{"formula": "NbTa4Ti3C4", "sg": "P3m1", "case": "neutral titanium-on-tantalum antisite defect (site 3 of 4), 48-atom supercell, referenced to the pure elements", "xc": "DFT-PBEsol", "defect formation enthalpy ΔHf [eV]": -0.14}
{"formula": "(110)-oriented Hf3Se4 surface", "sg": "C2/m", "case": "13.7 Å slab", "xc": "rev-vdW-DF2", "N(E) within ~0.2 eV of EF [states/eV per atom]": 0.537}
{"formula": "InCu4Au", "sg": "F-43m", "case": "neutral copper-site vacancy, 24 atoms per supercell", "xc": "WC", "N(E) within ~0.4 eV of EF [states/eV per atom]": 0.328}
{"formula": "Zn2Cd2S3Se", "sg": "R3m", "xc": "r2SCAN+D4", "mean atomic volume [A^3/atom]": 22.9}
{"formula": "Pb2Sn2S3Se", "sg": "R-3m", "case": "(10-10) surface, 6.0 Å film", "xc": "DFT-PBEsol", "surface energy γ [J m⁻²]": 0.40}
{"formula": "Si2Te", "case": "nanosheet", "xc": "DFT-PBEsol", "calculated E_LUMO − E_HOMO [eV]": 0.000}
{"formula": "HgZnBeCdTe4", "sg": "I-4", "xc": "SevenNet-l3i5 (machine-learned potential)", "bulk modulus K [GPa]": 42}
{"formula": "NiHf4Si", "sg": "P4/mcc", "xc": "DFT-PBEsol", "N(E) within ~0.4 eV of EF [states/eV per atom]": 0.949}
{"formula": "CuK2BrCl6", "sg": "I4/mmm", "xc": "DD-RSH-CAM", "calculated band gap Eg [eV]": 1.52}
{"formula": "Bi2OS2", "sg": "Cmc2_1", "xc": "GW (G₀W₀@r2SCAN)", "strong-absorption onset (α = 10 μm⁻¹) [eV]": 2.739, "reflectivity R(λ = 589 nm) [%]": 31.82, "n(589 nm)": 3.588, "imaginary part of the refractive index at 589 nm": 0.000, "n(193 nm)": 1.354, "imaginary part of the refractive index at 193 nm": 2.122}
{"formula": "Al2CuIr", "sg": "Cmme", "case": "substitutional cadmium on the aluminum site (12-fold site), substituted fraction x = 1/24", "xc": "DFT-r2SCAN", "lattice constant a [Å]": 5.083, "lattice parameter b [Å]": 8.125, "lattice constant c [Å]": 5.195, "mean dopant–neighbour distance over the 12 closest atoms [Å]": 2.748, "relative change in volume per atom [%]": 0.931}
{"formula": "MnAg3F7", "sg": "Cm", "xc": "DFT-PBEsol", "bulk modulus K [GPa]": 43}